Simulation summary

Task: estimate the r²SCAN+D3(BJ) result for a (010)-oriented surface of InTi₅ [Amm2] (t_film = 8.8 Å).
Answer: work function 3.3 eV

Task: estimate the HSE06 result for a (100)-oriented surface of SnRuCa [P4/nmm] (t_film = 13.5 Å).
Answer: work function 3.6 eV

Task: estimate the PBEsol result for a (110)-oriented surface of CuTa₅ [C2/m] (t_film = 9.6 Å).
Answer: work function 3.9 eV

Q: What does PBEsol give for a (001)-oriented surface of AlV₈Ge₂ [C2/m] (t_film = 5.6 Å)?
A: The work function is 3.7 eV.

Task: estimate the r2SCAN result for a (101̄0)-cut slab of Al₃Ni₂CoZr₃ (film thickness ~12 Å, plane indexed on the ordered lattice, Pt replacing the outermost Ni atoms).
Answer: work function 3.9 eV

Q: What does HSE06 give for a (112̄0)-oriented surface of Ru₃Nb₂Ti [P3̄m1] (t_film = 8.8 Å)?
A: The work function is 4.6 eV.

Q: What does AM05 give for the (100) surface of FeCo4Ni8 [C2/m] (11.7 Å film)?
A: The work function is 3.9 eV.

Task: estimate the LDA result for the (110) surface of TaV2Ru [F-43m] (8.6 Å film).
Answer: work function 4.5 eV